DFT results

Compound; Method; Remark; Common logarithm of the desorption rate coefficient k_des in s⁻¹ at 200 °C; Common logarithm of the desorption rate coefficient k_des in s⁻¹ at 300 °C; Common logarithm of the desorption rate coefficient k_des in s⁻¹ at 400 °C
Ni(PF₃)₄(ads) on Ni₂Al₃(101̄1) with Al termination; detailed balance with unit sticking on rev-vdW-DF2; this method missed its lab check on binding energies; 12.2; 12.9; 13.4